Simulation summary

Q: What does r²SCAN give for Sr4Ru4O11 (space group Pm, No. 6)?
A: The theoretical density is 6.36 g/cm^3.

Task: estimate the r²SCAN+rVV10 result for La3As2 (space group P-3m1).
Answer: La–As nearest-neighbor distance 2.98 Å

Task: estimate the r²SCAN result for V2MoMn (space group Fm-3m, No. 225).
Answer: unscreened plasma energy of the conduction electrons 5.44 eV, lowest volume plasmon energy Ep 10.52 eV, solar absorptance of an opaque sample 40 %, visible light transmission (VLT) through a 10 nm film 17 % and mean imaginary dielectric constant ε₂ due to interband transitions at wavelengths of 800 to 2500 nm 40

Task: estimate the r²SCAN result for TlCu(SO4)2 (space group P-3, No. 147).
Answer: formation energy per atom -1.22 eV atom⁻¹

Q: What does r²SCAN+rVV10 give for Ag3At2Cl (space group Imm2, No. 44)?
A: The 4d-projected electron count per Ag site in the occupied bands is 9.9, the centroid of the occupied Ag 4d PDOS (E_VBM = 0) is -3.23 eV, the 6p-projected electron count per At site in the occupied bands is 5.4, the centroid of the occupied At 6p PDOS (E_VBM = 0) is -2.50 eV, the 3p-projected electron count per Cl site in the occupied bands is 5.6 and the centroid of the occupied Cl 3p PDOS (E_VBM = 0) is -3.68 eV.

Task: estimate the r²SCAN+U result for Rb2UOCl5 (space group I4mm).
Answer: electron density-of-states effective mass 14 mₑ, conduction-band effective DOS at room temperature 1.3e+21 cm⁻³, energy separation to the next conduction band of the same spin 0.00 eV, spin splitting between the conduction band edges 0.53 eV, hole density-of-states effective mass 26 mₑ and NV (300 K) 3.3e+21 cm⁻³

Q: What does r²SCAN+rVV10 give for NiMnTe2 (space group P21/c, No. 14)?
A: The mean Ni Bader volume is 12.9 Å³, the mean Mn Bader volume is 12.1 Å³ and the mean Te Bader volume is 32.6 Å³.

Q: What does r²SCAN give for SnSbF5 (space group Cc, No. 9)?
A: The electron effective mass along the c axis is 0.80 mₑ and the electron effective mass along the b axis is 1.1 mₑ.

Task: estimate the r²SCAN result for Sr2Rh3O8 (space group C2/m, No. 12).
Answer: computed band-gap energy 0.31 eV

Q: What does r²SCAN give for LuPtAs (space group P63/mmc, No. 194)?
A: The modulus of rigidity is 44.2 GPa, the elastic modulus is 119 GPa, the Poisson coefficient is 0.35, the theoretical density is 12.8 g/cm^3, the hydrostatic bulk modulus is 120 GPa and the universal anisotropic index is 0.65.

Q: What does r²SCAN+rVV10 give for ordered Cs0.5Rb0.5Br (space group P4/mmm, No. 123)?
A: The mean Cs Bader volume is 35.8 Å³, the mean Rb Bader volume is 28.0 Å³ and the mean Br Bader volume is 40.6 Å³.

Q: What does r²SCAN+rVV10 give for (CH3NH3)2AgInBr6 (space group P-3, No. 147)?
A: The formation energy per atom is -0.53 eV atom⁻¹.

Q: What does r²SCAN give for sodium pentafluoroantimonate(III) (space group P212121, No. 19)?
A: The formation energy per atom is -2.78 eV atom⁻¹.

Q: What does HSE give for Ba3ReO5Cl2 (space group Cmcm)?
A: The computed band-gap energy is 2.62 eV.

Task: estimate the r²SCAN with spin–orbit coupling result for KAg2YF6 (space group R3, No. 146).
Answer: spin splitting ΔEVB 140 meV and CB spin splitting 0.00 meV

Task: estimate the r²SCAN result for Na2Mg3(SO4)3(OH)2·4H2O (space group Cmc21).
Answer: electron density-of-states effective mass 0.55 mₑ, conduction-band effective DOS at room temperature 1e+19 cm⁻³, gap to the next-higher conduction band 1.33 eV, hole eff. mass 15 mₑ, hole density-of-states effective mass 11 mₑ and NV (300 K) 8.9e+20 cm⁻³